Computed values

formula	space group	case	theory	remark	result
wurtzite AlN with In on 16.7% of the cation sites and Y on 16.7% of the cation sites	-	stress-free, one quasi-random Al32In8Y8N48 cell, single domain	r2SCAN+rVV10	not checked against measurements	elastic stiffness C11 286 GPa; elastic stiffness C12 133 GPa; elastic stiffness C13 114 GPa; elastic stiffness C33 276 GPa; elastic stiffness C44 81 GPa
disilicon dinitride oxide (Si₂N₂O)	Cmc2₁	Va_Si-Va_N, charge +1, spin 1, about C1 symmetry, nucleus: N with 1 N at 1.40 Å and 2 Si at 1.87 to 1.93 Å, 3.67 Å from the atom with the most spin	r2SCAN on HSE06 geometries	-	quadrupolar coupling constant CQ for nitrogen-14 4.21 MHz; integrated spin magnetization in the atom's Voronoi volume 0.402 electrons
Al on the Ni site at the (101) twin boundary in MnP-type NiSi	-	0.99 solute atoms per nm²	r2SCAN + Landauer transport	this method missed its lab check on pure metals' clean boundaries; a lower structure may exist; may not be converged	added area-specific resistance vs. the undoped boundary -0.18 fΩ m²; resistance–area product (RA) 1.49 fΩ m²; electron reflection coefficient R (mean) 48.2 %; areal Landauer conductance 0.3230 ×10¹⁵ S/m²
IGZO (InGaZnO₄)	P2/m	Oᵢ-Si_Ga, Ga and Zn ordered in rows, charge +1, C1 but nearly Cs symmetry, local vibrational mode: the 2nd highest of 4, mainly a stretch of O-Si	DFT (r2SCAN)	-	mode kinetic energy fraction on the defect Si 0.40; fraction of the mode's kinetic energy on an O atom 1.69 Å from the defect's Si (larger fraction of 2 such atoms) 0.37; fraction of the mode's kinetic energy on an O atom 1.69 Å from the defect's Si (smaller fraction of 2 such atoms) 0.10; mode kinetic energy fraction on O at 1.71 Å from the defect's Si 0.04
boron–zirconium neutral-atom pair in isolation	-	lowest electronic state found, classical scattering by the repulsive part of the potential, by centre-of-mass energy	scalar-relativistic ωB97M-V	not checked against measurements	cross section for momentum transfer at an energy of 100 eV 2.39 Å²; cross section for momentum transfer at an energy of 300 eV 1.34 Å²; cross section for momentum transfer at an energy of 1000 eV 0.602 Å²; cross section for momentum transfer at an energy of 3000 eV 0.252 Å²
fluorinated monoclinic HfO₂(1̄11) surface at a F coverage of 18.3 nm⁻²	-	reaction HfBr* + F* + HBr(g) → HfBr2* + HF(g) at a top Hf atom (originally bonded to already come out onto the surface, 6.3 Å from its site, and has 6 F), in a rebuilt form of the surface, 1.31 nm² cell	RPBE//r2SCAN+rVV10	not checked against measurements; the surface has many rebuilt forms, and lower ones may exist; the surface is metastable, as it has a lower form	reaction energy of the ligand's uptake 0.40 eV
4H-SiC	P63mc	interstitial H next to interstitial N, 4H polytype, charge +1, Cs symmetry	HSE06 at r2SCAN's lattice	-	d(H–C) at the defect 1.094 Å; d(N–C) at the defect 1.345 Å
Er-doped zinc-blende GaN (4.17% of cations replaced)	-	stress-free, one quasi-random Ga46Er2N48 cell	HSE06 on r2SCAN+rVV10 geometries	not checked against measurements; 4f levels left out	highest occupied level relative to that of the wurtzite phase, aligned at the anions 0.01 eV; CBM relative to wurtzite CBM (aligned at the anions) -0.18 eV
wurtzite GaN co-doped with Zn (16.7% of cation sites) and Nb (8.33% of cation sites)	-	stress-free, one quasi-random Ga36Zn8Nb4N48 cell, uniform polarization reversal through the layered hexagonal structure	HSE06 on r2SCAN+rVV10 geometries	not checked against measurements	polarization reversal barrier 371.0 meV per formula unit
(O₂)_i in amorphous In–Ga–Zn–O (In:Ga:Zn = 2:1:1)	-	at a site beside a void where it rests at charge 0 as a triplet O2 molecule, with O bonded to In at 2.61 Å, and O bonded to Zn at 2.30 Å	DD-PBE0	a learned potential made the glass; not checked against measurements, and a related check on crystals missed; one site in one model; includes a lasting rearrangement of the glass	correlation energy U 0.34 eV
Si substituting for Ni at the coincidence interface of Si-terminated NiSi2(111) with Si-terminated 3C-SiC(111)	-	substituting on the most compressed Ni site, one antisite atom per 1.13 nm², matched at 9:13 surface cells, rotated by 13.9°, SiC strained by 2.9% and 2.9%	DFT (r2SCAN)	not checked against measurements; an idealized interface, with no sites tried inside the SiC	solute binding energy relative to a substitutional site in bulk NiSi₂, negative if bound 0.08 eV
silicon-doped InAs (F-43m) with a dopant concentration of 6.6×10²⁰ atoms/cm³ (3.7% of the indium replaced)	-	periodic array of neutral dopants, at the undoped r2SCAN+rVV10 lattice, no spin-orbit coupling	TASK on r2SCAN geometries	not checked against measurements; the Fermi level is uncertain; the sampled k-points may miss some valleys	Fermi energy EF above the conduction-band minimum (CBM) 1.308 eV
clean Si(001)-2×1, with one Ga atom in the nearest like top site that isn't bonded to the site	-	reaction SiH2Cl2(g) → SiHCl2* + H* (dissociative adsorption) at the two atoms of one dimer (bare Si and bare Si), 2.36 nm² cell	rev-vdW-DF2//r2SCAN+rVV10	r2SCAN+rVV10 missed its lab check on barriers	ΔE‡ (from the adsorbed state) 0.42 eV; ΔE‡ measured from the infinitely separated reactants -0.14 eV; energy barrier of the reverse step 2.05 eV; Ea,overall (largest energy increase from any state to a later one) 0.42 eV
reaction Co(acac)2(g) + Al(CH3)3(g) → CoAl(s) + 9/5 CH2CCHCCH(g) + 4 CO(g) + 79/10 H2(g)	-	acac: acetylacetonate	ωB97M-V with measured sublimation enthalpies and rev-vdW-DF2's formation energy of the solid	this method missed its lab check	ΔH_rxn(298 K) 11.36 eV
Cl/Cu(111) at a coverage of 1.5 atoms/nm²	-	recoil ejection of CuCl from the surface, kick along the outward normal to the group CuCl as a whole with ligands that it shared with its neighbours, which has 9 Cu-Cu and 2 Cl-Cu bonds to the surface and whose Cu lies 1.84 Å below the highest atom, 0.66 nm² cell at 0 K	DFT (r2SCAN)	this method missed its lab check on differences between elements' cohesive energies	energy to remove a neutral CuCl fragment to infinity without any relaxation 4.90 eV
O_i at the asymmetric Σ17 61.9° (1 5̄ 5)/(7̄ 1̄ 1) GB in fluorite CoSi₂	-	site ranked 55 of 77 from the most stable by a learned potential, 0.99 solute atoms per nm²	DFT (PBEsol)	not checked against measurements; may depend on the cell's size	segregation energy relative to the most stable site in bulk CoSi₂ (negative if bound) 0.29 eV
solid Zr(C5H5)2(CH6B)2 (CH6B has SMILES [BH3-]C)	-	molecular crystal, space group Pna21, 4 formula units per primitive cell	rev-vdW-DF2	-	density ρ 1.434 g/cm3; min(a, b, c) 9.245 Å; length of the second-longest crystallographic axis 9.263 Å; max(a, b, c) 15.099 Å
TaC	Fm-3m	dissolved Ni, rich limits set by the pure elements or spontaneous vacancies, ignoring other compounds	optB86b-vdW on r2SCAN geometries	not checked against measurements	Ta-rich equilibrium activation enthalpy of interstitial diffusion, with its most stable site as the zero of energy 5.43 eV; C-rich equilibrium activation enthalpy of interstitial diffusion, with its most stable site as the zero of energy 4.88 eV
gas-phase reaction Cd(OEt)2 → Cd(OH)(OEt) + C2H4	-	-	transition-state theory on PBE0-D3(BJ)	not checked against measurements	log10 of the first-order rate coefficient at the high-pressure limit, in s⁻¹, at 200 °C -11.8; log10 of the first-order rate coefficient at the high-pressure limit, in s⁻¹, at 300 °C -7.3; log10 of the first-order rate coefficient at the high-pressure limit, in s⁻¹, at 400 °C -4.1
gaseous NI3	-	name: nitrogen triiodide	CCSD(T)//ωB97X-D3(BJ)	-	vertical IP 8.72 eV
B-doped antipolar orthorhombic Pbca Hf₀.₅Zr₀.₅O₂ with 12.5% B on the cation sites and 3.12% charge-compensating O vacancies on the O sites	-	stress-free, one quasi-random Hf14Zr14B4O62 cell	DFT (PBEsol)	not checked against measurements	relative energy (polar Pca2_1 phase = 0) -4.5 meV per formula unit
adsorbed CH₂CCHC on Ir(111) with preadsorbed O at 3.9 atoms/nm²	-	1.03 nm² cell	rev-vdW-DF2	-	closest C(ads)–Ir(surf) contact 1.98 Å; longest C-C bond length in the adsorbate 1.46 Å; intra-adsorbate C–H bond length 1.10 Å
bare (111)-oriented rhodium surface	-	Cl atom (in AlCl2; bonded to Al, and to Rh of the surface) of reacted AlCl3 (split into AlCl2 (on Rh) and Cl (on Rh)), coverage 1.01 per nm²	RPBE ΔSCF on r2SCAN+rVV10 geometries	not checked against measurements; other products may be lower	Cl 2p3/2 CLS vs. Al-bonded Cl in gas-phase AlCl₃ (WF of the adsorbate-free surface added) -2.80 eV
wurtzite AlN co-doped with Mg (6.25% of cation sites) and W (2.08% of cation sites)	-	stress-free, one quasi-random Al44Mg3WN48 cell	DFT (r2SCAN)	the same calculation in HSE06 missed its lab check	calculated bandgap (counting any defect levels) 2.08 eV